Na3InSiS4 (P21, no. 4) by r²SCAN with independent particles and HSE06's gap, at long wavelengths => IPA birefringence Δn(0) in the static limit 0.082, index of refraction n(λ → ∞) at the independent-particle level 2.12
Au4Sn5 (Imm2, no. 44) by r²SCAN+rVV10, for the best-conducting or the mean polarisation => ħω_p of the lowest plasmon (most conductive polarisation or polarisation average) 12.05 eV
BaTaO3 (Pm-3m), wavelength: 633, thickness: 200 by PBEsol, from the optical spectrum => Drude plasma frequency 4.95 eV
palladium thiophosphate (P-3m1, no. 164) by r2SCAN meta-GGA => ΔEf -0.40 eV per atom